At the r2SCAN+rVV10 level, the (20-3) face of CoGa15Bi8P8 (space group #5) shows an E_surf of 0.72 J/m2.
According to DFT-PBEsol, the (001) face of Nb3NiSi3 (space group #12) (no spin) has an E_surf of 2.17 J/m2.
At the DFT-r2SCAN level, the (001) face of Zn3Ti2O7 (space group #36) shows an E_surf of 1.25 J/m2.
According to DFT-r2SCAN, the (11-21) surface of Ba3MgTa2O9 (space group P-3m1) has an E_surf of 1.23 J/m2.
According to DFT-r2SCAN, the (130) surface of Hf3Zr6O (space group Cmc21) has an E_surf of 1.92 J/m2.
According to DFT-r2SCAN, the (100) surface of Ti4MoIr3 (space group I4/mmm) has an E_surf of 2.38 J/m2.
At the r2SCAN+rVV10 level, the (11-20) face of gallium telluride (space group #160) shows an E_surf of 0.70 J/m2.
At the DFT-r2SCAN level, the (201) surface of Gd2PdAl3 (space group P21/m) shows an E_surf of 1.33 J/m2.
According to r2SCAN+rVV10, the (10-1) face of Sr2SiS4 (space group #11) has an E_surf of 0.43 J/m2.
At the r2SCAN+rVV10 level, the (011) face of HoAu3(NO2)4(NO3)16 (space group #2) (remark: may be polar) shows an E_surf of 0.29 J/m2.
At the DFT-r2SCAN level, the (11-20) surface of CdInPSe (space group R3m) shows an E_surf of 0.53 J/m2.
According to DFT-r2SCAN, the (011) surface of MnCo5Ga6 (space group Immm) has an E_surf of 1.62 J/m2.
At the DFT-r2SCAN level, the (021) face of Li3Sr2Sn5 (space group #72) shows an E_surf of 0.58 J/m2.
At the r2SCAN+rVV10 level, the (101) face of zinc silicate-II shows an E_surf of 1.32 J/m2.
At the DFT-r2SCAN level, the (101) surface of LaPtGe (space group I41md) shows an E_surf of 1.24 J/m2.
At the r2SCAN+rVV10 level, the (10-2) surface of P4O7 (space group P21/c) shows an E_surf of 0.17 J/m2.